Formula & Symmetry & Theory & Result \\
\hline
Ag2Bi2SeS3 & Imm2, No. 44 & DFT-r2SCAN & average Ag Bader charge 0.45 e; average Bi Bader charge 1.32 e; average Se Bader charge -0.78 e; average S Bader charge -0.92 e \\
La4Zn3Si & P4/mmm, No. 123 & DFT-r2SCAN & bulk modulus K 50 GPa \\
Ru2AlSi & P4/mmm, No. 123 & DFT-r2SCAN & absorptive part of the interband relative permittivity at 3 eV 13; absorptive part of the interband relative permittivity at 5 eV 7.4 \\
K3CeSc3Se8 & R-3m & r2SCAN+rVV10 & E(VB) − E(VB−1) 0.00 eV \\
K3Li2PtF9 & P-3m1, No. 164 & DFT-HSE06 & calculated band gap 4.78 eV \\
tribasic lead sulfate (Pb4O2(SO4)(OH)2) & - & r2SCAN+SOC & spin splitting of the valence band 0.00 meV; valence-band linear Rashba/Dresselhaus spin-splitting coefficient 0.00 eV Å; spin splitting ΔCB 0.00 meV; spin-splitting coefficient α for conduction electrons 0.00 eV Å \\
Ga6SnTe10 & C2 & r2SCAN+SOC & spin splitting of the valence band 77 meV; spin splitting ΔCB 88 meV \\
UHfSe4 & C2/m & r2SCAN+rVV10 & EFG tensor eigenvalue Vzz for Hf -6.99 ×10²¹ V/m²; asymmetry parameter of the electric field gradient at Hf 0.35; magnitude of CQ(Hf) 570 MHz; highest nuclear quadrupole resonance frequency of hafnium 121 MHz \\
Ta6VMo & I4/mmm, No. 139 & DFT-r2SCAN & V/N 17.3 A^3/atom \\
B2SeS2 & I41md, No. 109 & r2SCAN shifted to the HSE06 gap & n(E ⊥ c) at 589 nm 2.61; n (E ∥ c, λ = 589 nm) 2.54 \\
Au2NiAl & P4mm, No. 99 & DFT-r2SCAN & mean imaginary part of the interband dielectric function from 800 to 2500 nm 38 \\
NbMoSn4 & I4/mcm, No. 140 & DFT-r2SCAN & V/N 22.0 A^3/atom \\
Sn3(BF4)F5 & P21/c, No. 14 & r2SCAN+rVV10 & hole effective mass at 2° from the a* axis 2.4 m₀; hole effective mass along b 8.4 m₀; hole effective mass mh* at 2° from [001] 16 m₀ \\
C8H6N2O2 & P-1, No. 2 & r2SCAN+rVV10 shifted to the HSE06 gap & calculated onset energy in excess of the band gap Eg 0.05 eV; lowest photon energy with direct absorption coefficient α_dir ≥ 10 μm⁻¹ 2.93 eV; α at 589 nm (direct transitions only) 0.00 per μm; photovoltaic efficiency limit of a 0.5 μm film from direct optical transitions 6.3 % \\
PdAg3Au8 & P-1, No. 2 & DFT-r2SCAN & plasma frequency ωp 7.24 eV; root mean square (RMS) electron velocity on the Fermi surface 11.5 ×10⁵ m/s; ρ·λ 11.1 ×10⁻¹⁶ Ω m²; smallest principal plasma frequency 6.44 eV; maximum plasma energy ħω_p 7.91 eV; ρ0λ along the best axis 9.54 ×10⁻¹⁶ Ω m² \\
LaMg11Al & C2/m, No. 12 & DFT-r2SCAN & average atomic basin volume of lanthanum from Bader analysis 29.7 Å³; average atomic basin volume of magnesium from Bader analysis 14.9 Å³; average atomic basin volume of aluminum from Bader analysis 67.7 Å³ \\
Ti3Zn & I4/mmm, No. 139 & DFT-r2SCAN & real dielectric function ε1(633 nm) -2.5; optical dielectric constant (imaginary part, 633 nm) 27 \\
Ti3NiAl2N & Fd-3m & DFT-r2SCAN & E_f -1.04 eV atom⁻¹ \\
CaBiCuS3 & P21/m & DFT-r2SCAN & 6s orbital population per Bi atom (occupied states) 2.0; DOS-weighted average of E − E_VBM over occupied Bi 6s states -10.81 eV; 6p orbital population per Bi atom (occupied states) 2.1; 3d orbital population per Cu atom (occupied states) 9.8; DOS-weighted average of E − E_VBM over occupied Cu 3d states -2.06 eV; 3p orbital population per S atom (occupied states) 5.0 \\
GaSn & Cmcm, No. 63 & DFT-r2SCAN & energy width ΔE of the hyperbolic window 0.00 eV; mean imaginary part of the interband dielectric function from 800 to 2500 nm 73 \\
LiRh & P-6m2, No. 187 & DFT-r2SCAN & wavelength of the reflectance dip 580 nm; reflectance at the local minimum of the reflection spectrum 63 % \\
MgMnAu2 & Fm-3m, No. 225 & DFT-r2SCAN & bandgap calculated with spin–orbit coupling (SOC) 0.00 eV \\
CaIrAlSi2 & I-4m2 & DFT-r2SCAN & absorptive part of the interband relative permittivity at 0.5 eV 24; absorptive part of the interband relative permittivity at 0.75 eV 20; absorptive part of the interband relative permittivity at 1 eV 18; absorptive part of the interband relative permittivity at 1.25 eV 27; absorptive part of the interband relative permittivity at 1.5 eV 22; absorptive part of the interband relative permittivity at 2 eV 22 \\
Ca2Y2Au3 & R-3m & DFT-r2SCAN & average Ca Bader charge 1.36 e; average Y Bader charge 1.61 e; average Au Bader charge -1.98 e \\